DFT results

DFT-PBE run on HfPtS6Zr, point defect Va_Hf^{0} in a sheet, supercell of 36 atoms finished: VBM depth below vacuum = 6.52 eV
RPBE run on Zr3GeO8 [I-42m] finished: calculated largest gap near E_F = 4.106 eV, calculated energy gap between occupied and unoccupied states = 4.106 eV
LDA+U run on trigonal manganese(II) metaphosphate [P-31m] finished: calculated band gap E_g = 4.11 eV
DFT-r2SCAN run on monoclinic Al4LaLuO12Sc2 [C2/m] finished: electron effective mass = 1.28 mₑ
PET-OMat-S (machine-learned potential) run on trigonal ClCr2N [P3m1] finished: cell volume per atom = 14.1 A^3/atom
DFT-PBE run on monoclinic Ca5Sr [C2/m], point defect Ba_Sr, substitution level 1/6 finished: electronic density of states near the Fermi level (within about 0.4 eV) = 1.232 states/eV per atom
vdW-DF-cx run on orthorhombic MoP3TaW [Amm2], point defect Va_P^{0} (next to 2 Mo and 4 Ta), 30-site supercell, all Δμ = 0 relative to the elemental phases (remark: doubtful: it includes the strain energy of another functional's geometry) finished: energy of formation = 3.53 eV
DFT-PBEsol run on Cl2Cu2P2W, point defect Nb_W in a sheet, substitution level 1/4 finished: net spin magnetisation per cell = 1 μ_B, highest spin magnetic moment among all atomic sites = 0.145 μ_B